{"compound": "w-AlN", "system": "Hf-on-Al substitution, charge 0, spin 1/2, about Cs symmetry, nucleus: Al with 4 N at 1.87 to 1.90 Å, 5.33 Å from the atom with the most spin, mean of 2 alike", "method": "HSE06", "remark": "the isotropic part lacks core polarization", "isotropic component of the aluminum-27 hyperfine interaction [MHz]": 24.3, "axial part b of the aluminum-27 hyperfine interaction (A∥ = A_iso + 2b) [MHz]": 1.19}